Simulation summary

r2SCAN gives Au₂Zn₄Ga (space group C2/m, #12) a 4p-projected electron count per Ga site in the occupied bands of 3.1 and an occupied Ga 4p band center relative to the Fermi level of -4.29 eV. r2SCAN+rVV10 predicts that Ba₄Ga₂Te₂S₅ (space group P4/mbm, #127) has a 5p-projected electron count per Ba site in the occupied bands of 6.0, a band center ε_5p − E_VBM of occupied Ba states of -12.28 eV, a 4s-projected electron count per Ga site in the occupied bands of 1.0, a band center ε_4s − E_VBM of occupied Ga states of -7.03 eV, a 4p-projected electron count per Ga site in the occupied bands of 1.9 and a 5s-projected electron count per Te site in the occupied bands of 1.7. r2SCAN gives Mg₂RhSi₂ (space group P4/mbm, #127) a 4d-projected electron count per Rh site in the occupied bands of 8.6, an occupied Rh 4d band center relative to the Fermi level of -2.68 eV, a 3p-projected electron count per Si site in the occupied bands of 3.5 and an occupied Si 3p band center relative to the Fermi level of -3.33 eV. r2SCAN+rVV10 gives KSnCl₂F (space group P2₁/m, #11) a 3p-projected electron count per Cl site in the occupied bands of 5.5, a band center ε_3p − E_VBM of occupied Cl states of -2.39 eV, a 2p-projected electron count per F site in the occupied bands of 5.6 and a band center ε_2p − E_VBM of occupied F states of -4.02 eV. r2SCAN gives VMnCo₄Si₂ (space group R-3m, #166) a 3d-projected electron count per V site in the occupied bands of 4.0, an occupied V 3d band center relative to the Fermi level of -2.83 eV, a 3d-projected electron count per Mn site in the occupied bands of 5.8, an occupied Mn 3d band center relative to the Fermi level of -2.76 eV, a 3d-projected electron count per Co site in the occupied bands of 7.9 and an occupied Co 3d band center relative to the Fermi level of -2.62 eV. r2SCAN+rVV10 predicts that CsTe₃Se (space group P-1, #2) has a 5p-projected electron count per Cs site in the occupied bands of 6.0, a band center ε_5p − E_VBM of occupied Cs states of -8.46 eV, a 5s-projected electron count per Te site in the occupied bands of 1.9, a band center ε_5s − E_VBM of occupied Te states of -10.88 eV, a 5p-projected electron count per Te site in the occupied bands of 4.1 and a band center ε_5p − E_VBM of occupied Te states of -2.51 eV. r2SCAN predicts that Fe5Al2SiB2 (space group Pm) has a 2p-projected electron count per B site in the occupied bands of 2.6 and an occupied B 2p band center relative to the Fermi level of -4.69 eV. r2SCAN predicts that Sc₃Zr₂Sb₃ (space group P6₃/mcm, #193) has a 3d-projected electron count per Sc site in the occupied bands of 1.9, an occupied Sc 3d band center relative to the Fermi level of -1.58 eV, a 4d-projected electron count per Zr site in the occupied bands of 3.4, an occupied Zr 4d band center relative to the Fermi level of -1.96 eV, a 5s-projected electron count per Sb site in the occupied bands of 1.5 and an occupied Sb 5s band center relative to the Fermi level of -10.24 eV. r2SCAN gives Pd3Au7 (space group C2/m) a 4d-projected electron count per Pd site in the occupied bands of 9.5, an occupied Pd 4d band center relative to the Fermi level of -2.04 eV, a 5d-projected electron count per Au site in the occupied bands of 9.7 and an occupied Au 5d band center relative to the Fermi level of -4.07 eV. r2SCAN predicts that Lu₆RuO₁₂ (space group R-3, #148) has a 2p-projected electron count per O site in the occupied bands of 4.9 and an occupied O 2p band center relative to the Fermi level of -2.39 eV. r2SCAN gives RbAlSiO4 (space group Pna21) a 4p-projected electron count per Rb site in the occupied bands of 6.0, a band center ε_4p − E_VBM of occupied Rb states of -8.69 eV, a 3p-projected electron count per Al site in the occupied bands of 0.7, a band center ε_3p − E_VBM of occupied Al states of -3.55 eV, a 3p-projected electron count per Si site in the occupied bands of 0.9 and a band center ε_3p − E_VBM of occupied Si states of -3.90 eV. r2SCAN predicts that AgTi₄Se₈ (space group R-3m, #166) has a 4d-projected electron count per Ag site in the occupied bands of 9.8, an occupied Ag 4d band center relative to the Fermi level of -4.00 eV, a 3d-projected electron count per Ti site in the occupied bands of 2.7, an occupied Ti 3d band center relative to the Fermi level of -3.07 eV, a 4p-projected electron count per Se site in the occupied bands of 4.6 and an occupied Se 4p band center relative to the Fermi level of -3.27 eV.